First-principles data

Task: estimate the r2SCAN meta-GGA result for bismuth sesquioxide in P6₃mc, No. 186 (NM calculation).
Answer: energy of formation -1.23 eV/atom
Experiment gives Bi2O3 (monoclinic, P21/c) a formation enthalpy of -574 kJ/mol (298 K).

Task: estimate the r2SCAN meta-GGA result for Sc₂TaC₂Br in P6₃/mmc, No. 194.
Answer: net moment 0.00 μB/atom